Calculated properties

SnCdSbP in Cc / r2SCAN+rVV10 / elastic constant (C11): 91.3 GPa / elastic constant (C12): 28.3 GPa / elastic constant (C13): 44.2 GPa / elastic constant (C22): 91.6 GPa / elastic constant (C23): 44.6 GPa / elastic constant (C33): 74.4 GPa
PdMgY2O6 in P2_1/c / DFT-r2SCAN / gap slope with pressure: 14.3 meV/GPa / computed gap slope with log volume: -2.50 eV / computed least direct gap slope with log volume: -2.50 eV / hydrostatic bulk modulus: 175 GPa
Ca2TaWO6 in P21/m / r2SCAN+U / mean electron mass: 2.80 m_e
VFe2S4 in Cm / DFT-r2SCAN / mean spins with what they induce (V): 1.81 μB